Crystal, Symmetry, Case, Method, Remark, Result
zinc telluride (ZnTe), "P6_3mc, hexagonal", "Te_Zn defect, Wyckoff position 2b at (1/3, 2/3, 0.75)", r²SCAN+rVV10 with HSE06 band edges, further charges may be stable, transition level ε(+1/+2) measured from the VBM 0.17 eV; transition level ε(+1/+2) measured down from the CBM 2.16 eV; transition level ε(0/+1) measured from the VBM 0.48 eV; transition level ε(0/+1) measured down from the CBM 1.84 eV; transition level ε(-2/0) measured from the VBM 1.43 eV; transition level ε(-2/0) measured down from the CBM 0.90 eV
Al2Cu2Te3S, "C2, monoclinic", "F_Te defect, Wyckoff site 2a, x = 0, y = 0.73, z = 0", r²SCAN+rVV10 with HSE06 band edges, -, transition level ε(-1/+1) measured from the VBM 1.21 eV; transition level ε(-1/+1) measured down from the CBM 0.85 eV
MgAl2S4, R-3m, Mg on Al's site, r²SCAN+rVV10 with HSE06 band edges, further charges may be stable, transition level ε(-1/0) measured from the VBM 0.79 eV; transition level ε(-1/0) measured down from the CBM 2.20 eV
hexagonal lanthanum sesquioxide, "P-3m1, trigonal", (Zr_La + Sr_La) complex, r2SCAN, the host may rearrange around Sr_La–Zr_La(+1), transition level ε(0/+1) measured from the VBM 0.10 eV
BiVO4, Pbcn, Ni on V's site, r²SCAN with HSE06 band edges, further charges may be stable, transition level ε(-1/+2) measured from the VBM 1.06 eV; transition level ε(-1/+2) measured down from the CBM 2.68 eV; transition level ε(-2/-1) measured from the VBM 1.28 eV; transition level ε(-2/-1) measured down from the CBM 2.45 eV; transition level ε(-3/-2) measured from the VBM 1.98 eV; transition level ε(-3/-2) measured down from the CBM 1.76 eV
calcium ferrite-type MgAl2O4, Pnma, Al on Mg's site, HSE06, -, transition level ε(0/+1) measured from the VBM 5.73 eV; transition level ε(0/+1) measured down from the CBM 1.40 eV; transition level ε(-1/0) measured from the VBM 6.04 eV; transition level ε(-1/0) measured down from the CBM 1.09 eV
Ga2Sr3P4, "C2/c, monoclinic", Mg_Ga defect, r²SCAN with HSE06 band edges, -, transition level ε(-1/0) measured from the VBM 0.02 eV; transition level ε(-1/0) measured down from the CBM 1.75 eV
sodium hydrogen phosphoramidate (NaPO3NH3), "P6_3, hexagonal", V_H defect, HSE06, -, transition level ε(0/+1) measured from the VBM 1.60 eV; transition level ε(0/+1) measured down from the CBM 5.46 eV; transition level ε(-1/0) measured from the VBM 2.20 eV; transition level ε(-1/0) measured down from the CBM 4.87 eV
SnPt2Ti2Si, "Pm, monoclinic", "V_Ti defect, 1b (0.63, 0.5, 0.88)", r²SCAN with HSE06 band edges, -, transition level ε(+1/+2) measured from the VBM 0.27 eV; transition level ε(+1/+2) measured down from the CBM 1.16 eV; transition level ε(0/+1) measured from the VBM 0.37 eV; transition level ε(0/+1) measured down from the CBM 1.06 eV; transition level ε(-1/0) measured from the VBM 0.46 eV; transition level ε(-1/0) measured down from the CBM 0.97 eV
HgMg4S5, "R3m, rhombohedral", V_Hg defect, r²SCAN with HSE06 band edges, further charges may be stable, transition level ε(0/+2) measured from the VBM 0.35 eV; transition level ε(0/+2) measured down from the CBM 1.93 eV; transition level ε(-2/-1) measured from the VBM 1.28 eV; transition level ε(-2/-1) measured down from the CBM 1.00 eV
GeSiS3, "P2_1/c, monoclinic", V_Ge defect, r²SCAN+rVV10 with HSE06 band edges, further charges may be stable, transition level ε(-2/-1) measured from the VBM 1.37 eV; transition level ε(-2/-1) measured down from the CBM 1.53 eV
Ba2MgGa2P4, C2/m, Al on Mg's site, r²SCAN with HSE06 band edges, -, transition level ε(0/+1) measured from the VBM 0.90 eV; transition level ε(0/+1) measured down from the CBM 0.01 eV